Calculated properties

Compound, Space group, Method, Result
La2SI2, R-3m, r2SCAN+rVV10, number of electrons in occupied 5d states per La atom 2.1; number of electrons in occupied 4f states per La atom 0.2; normalized first moment of the occupied La 4f projected density of states about E_F -2.71 eV; number of electrons in occupied 3p states per S atom 4.4; normalized first moment of the occupied S 3p projected density of states about E_F -4.95 eV; number of electrons in occupied 5p states per I atom 5.2
K6RaBr8, Fm-3m, r2SCAN+rVV10 shifted to the HSE06 gap, absorption threshold for vertical transitions at α = 10 μm⁻¹ 6.38 eV; α_direct at λ = 589 nm 0.00 per μm; ideal solar cell efficiency for a 0.5 μm thick absorber with direct absorption only 0.0 %
KRhNpSe3, P21/m, r2SCAN+rVV10, maximum spin moment within an atomic sphere 3.41 Bohr magnetons
Zr2PtSi2, Immm, r²SCAN, nearest-neighbour spacing d(Si–Si) 2.36 angstrom; closest Pt–Si contact distance 2.43 angstrom; closest Zr–Si contact distance 2.80 angstrom
Zr13Fe2, P-1, r²SCAN, PDOS(E_F) of zirconium 4d orbitals per eV per atom of Zr 0.97; PDOS(E_F) of iron 3d orbitals per eV per atom of Fe 0.63
NbVRh2, P4/mmm, r²SCAN, magnitude of C_Q(V) 0.908 MHz; max. NQR freq. (V) 0.193 MHz; V_zz at the Rh nucleus 3.74 ×10²¹ V/m²; EFG asymmetry parameter η at the Rh site 0.36
WSe6AtCl6, P-1, r2SCAN+rVV10, V_zz at the W nucleus 27.5 ×10²¹ V/m²; EFG asymmetry parameter η at the W site 0.19; V_zz at the At nucleus 318 ×10²¹ V/m²; EFG asymmetry parameter η at the At site 0.01
C21H14O2Se, P1, r2SCAN+rVV10, n-type DOS effective mass 6.7 m_e; electron effective density of states (Nc) at 300 K 4.3e+20 per cm³; energy separation to the next conduction band 0.18 eV; m_h 12 m_e; density of states effective mass of holes 12 m_e; effective valence band density of states (300 K) 1e+21 per cm³
C20H14O4, P-1, r2SCAN+rVV10, electron effective mass m_e* at 14° to [011] 3.0 m_e; electron effective mass m_e* at 16° to [01−1] 8.6 m_e; effective mass of electrons at an angle of 12° to the normal of the (100) plane 34 m_e
C6H8N2, P21/c, r2SCAN+rVV10, distance to the convex hull 165 meV per atom; cohesive energy (E_coh) 4.72 eV/atom; density ρ 1.33 g/cc
La4CuAg, P4/mmm, r²SCAN, L* (CIELAB colour) 82; a* coordinate in CIELAB color space 1; CIE 1976 b* coordinate 4; CIELAB chroma C* 4
Cu2NiF5, Cmcm, r2SCAN+U, compression modulus 76 GPa
Ca2CuTeO6, P21/c, r2SCAN+U, mean Bader charge on calcium atoms 1.62 e; mean Bader charge on copper atoms 1.30 e; mean Bader charge on tellurium atoms 3.39 e; mean Bader charge on oxygen atoms -1.32 e
NaCaAlSi2O7, P21, r²SCAN, calculated bandgap 5.43 eV
BaLa2MgCo, P4/mmm, r²SCAN, V_zz at the Ba nucleus 5.01 ×10²¹ V/m²; EFG asymmetry parameter η at the Ba site 0.00; magnitude of C_Q(Ba) 28.6 MHz; max. NQR freq. (Ba) 14.3 MHz; V_zz at the La nucleus 5.09 ×10²¹ V/m²; EFG asymmetry parameter η at the La site 0.34
C4H14N2O10S2V, P-1, r2SCAN+U+rVV10 shifted to the HSE06 gap, refractive index n (λ → ∞) 1.60; clamped-ion dielectric permittivity ε(∞) 2.56; refractive index n (λ = 589 nm) 1.61; optical anisotropy Δn in the long-wavelength limit 0.063; double refraction for 589 nm light 0.068; Abbe number 66